DFT results

monoclinic zirconia, zirconium-site silver, net spin 1 μB at charge 0 and 0 μB at charge -1 by DD-r2SCAN (remark: one charge is never the lowest (negative U); the same atoms are lower as another defect; the host also self-traps holes; from an extrapolated curve; such barriers missed their lab check, and real ones can be far lower) => classical capture barrier from the configuration-coordinate curves (hole capture at charge -1) 0.01 eV
gallium phosphide, gallium-on-phosphorus antisite, net spin 2 μB at charge 0 and 1 μB at charge -1 by HISS (remark: the spin is unsure) => mass-weighted displacement ΔQ between the charge states (0/-1) 2.29 amu^½ Å, largest displacement of an atom between the charge states (0/-1) 0.12 Å
alpha-GeSe (Pnma), Pb on Ge's site by DD-RSH-CAM => distance from the Pb atom to its nearest neighbour, Se (charge 0) 2.83 Å, displacement of the Pb atom from the lattice site (charge 0) 0.30 Å
monolayer α-In2Se3-type GaInS3 whose planes run S, Ga, S, In, S from the bottom, the polar form is the one with its fourfold metal below, in the reversed form with its fourfold metal above, on the polar form's lattice by r2SCAN+rVV10 (remark: not checked against measurements) => shortest Ga-S distance (Ga with 6 neighbors) 2.42 Å, longest Ga-S distance (Ga with 6 neighbors) 2.64 Å, shortest In-S distance (In with 4 neighbors) 2.39 Å, longest In-S distance (In with 4 neighbors) 2.48 Å
indium gallium zinc oxide (R3m, no. 160), indium-site gold, ordered model, charge +2, no free-carrier scattering, 1e20 defects/cm³ by r2SCAN + T-matrix and Boltzmann transport (remark: this method missed its lab check on dopants that give free carriers; the defect's scattering is probably a little low; the change in the bonds probably reaches beyond the atoms calculated; the real, disordered material conducts heat much less well) => lattice thermal conductivity at 300 K (along c) 15.0 W/(m K)
H-terminated Ge(111) (one H per top Ge atom) with 3.2 HCl per nm² adsorbed, removal of one surface atom as GeCl4(g), 1.25 nm² cell by r2SCAN+rVV10 (remark: not checked against measurements; a rebuilt layer, which a real surface needn't reach; an upper bound) => removal energy (at the easiest site found, with any ligands taken from the surface) 3.14 eV
wz-GaN:Ca,Sn with 16.7% Ca and 16.7% Sn as percentages of all cation sites, stress-free, one quasi-random Ga32Ca8Sn8N48 cell, uniform polarization reversal through the layered hexagonal structure by PBEsol (remark: not checked against measurements) => switching barrier 295.5 meV per formula unit, energy of the reversed state relative to the start, with the dopants left in place -1.4 meV per formula unit, spontaneous polarization (half the charge switched along c) 119.5 μC/cm²
GaN(0001):H, neutral Ca atom on Ga's site, H on three top atoms in four, 1.05 nm² cell by rev-vdW-DF2//r2SCAN+rVV10 (remark: r2SCAN+rVV10 missed its lab check; includes a rearrangement of the surface; may include the trapping of the dopant's carrier; other bonds change too; the polar slab has an unscreened field) => segregation energy from the fifth atomic layer to the top atomic layer (a covered site) (negative if favourable) -1.67 eV